Task: estimate the AFQMC result for calcium mercury oxide (CaHgO₂) [C2/m].
Answer: atomization energy per atom 3.875 eV per atom

Q: What does PBEsol give for a neutral Ir vacancy in Ir2AuZn3 [Cmmm] (24-atom cell)?
A: The electronic DOS in a window of about ±0.4 eV centered on the Fermi energy is 0.310 states/eV per atom.

Task: estimate the r²SCAN result for a neutral vanadium vacancy (site 1 of 3) in V-Rh compound V₃Rh₅ [Amm2] (32-atom supercell, Rh-rich conditions).
Answer: energy of formation 1.16 eV

Q: What does r²SCAN give for the K-Li-Ac-Bi compound KLi₂AcBi₂ [P-3m1]?
A: The lattice parameter a is 4.917 angstrom and the c is 9.186 angstrom.